Calculated properties

r2SCAN-L predicts that Sc2Ag in C2/m has a density of states within about 0.4 eV of the Fermi energy of 1.460 states/eV per atom.
HSE06 gives barium calcium tin antimonide (BaCa3Sn2Sb4) in C2 a density of states within about 0.4 eV of the Fermi energy of 0.292 states/eV per atom.
LDA predicts that Sr4BiP2 in I-42d has a density of states within about 0.4 eV of the Fermi energy of 0.769 states/eV per atom.
BEEF-vdW predicts that silicon replacing gallium (next to 8 Ga and 4 Hf) in intermetallic Mg2HfGa5 in C2/m (on 1 of 20 sublattice sites) (remark: doubtful) has a density of states within about 0.4 eV of the Fermi energy of 0.371 states/eV per atom.
optB88-vdW gives thallium replacing indium in yttrium indium nitride (Y6In2N) in Fm-3m (on 1 of 8 sublattice sites) (remark: doubtful) a density of states within about 0.4 eV of the Fermi energy of 0.738 states/eV per atom.
HSE06 gives palladium replacing niobium in L12 NbRu3 in Pm-3m (on 1 of 8 sublattice sites) a density of states within about 0.4 eV of the Fermi energy of 0.819 states/eV per atom.
HISS gives titanium replacing zirconium (11-fold site) in intermetallic Hf2Zr7 in P-62m (on 1 of 21 sublattice sites) a density of states within about 0.4 eV of the Fermi energy of 0.727 states/eV per atom.
PBEsol gives a neutral aluminum vacancy (site 1 of 3) in intermetallic TiCu2Al in P4mm (calculated in a cell of 48 atoms) a density of states within about 0.4 eV of the Fermi energy of 0.486 states/eV per atom.
r²SCAN gives a neutral selenium vacancy (site 3 of 4) in ZrPtSe2Te2 in P3m1 (calculated in a cell of 36 atoms) a density of states within about 0.4 eV of the Fermi energy of 0.397 states/eV per atom.
HISS predicts that a neutral Au vacancy (site 1 of 3) in NiAu5Cu6 in Cmmm (36-atom cell) has a density of states within about 0.4 eV of the Fermi energy of 0.210 states/eV per atom.
r2SCAN+D3(BJ) gives CaRhSn2 in P21/m a density of states within about 0.4 eV of the Fermi energy of 0.360 states/eV per atom.
PBEsol predicts that copper replacing silver in lanthanum silver antimonide (La5Ag2Sb) in I4/mcm (on 1 of 8 sublattice sites) has a density of states within about 0.4 eV of the Fermi energy of 1.303 states/eV per atom.
mBEEF gives a neutral tantalum vacancy in TaTi5C4Si2 in P-3m1 (calculated in a cell of 48 atoms) a density of states within about 0.4 eV of the Fermi energy of 0.296 states/eV per atom.
HSE03 predicts that the neutral copper self-interstitial in intermetallic AgCuIn4 in Cccm (calculated in a cell of 36 atoms) has a density of states within about 0.4 eV of the Fermi energy of 0.310 states/eV per atom.
PBEsol predicts that a neutral aluminum vacancy in intermetallic CrIrAl2 in Fm-3m (calculated in a cell of 32 atoms) has a density of states within about 0.4 eV of the Fermi energy of 0.353 states/eV per atom, a spin polarization P close to the Fermi level of -39.92 %, a total spin magnetic moment of the cell of 24.11 μB and a maximum local spin moment of 2.846 μB.
PBEsol gives a neutral carbon interstitial defect in intermetallic Ta6Mo5Co in Immm (calculated in a cell of 24 atoms) a density of states within about 0.4 eV of the Fermi energy of 0.619 states/eV per atom.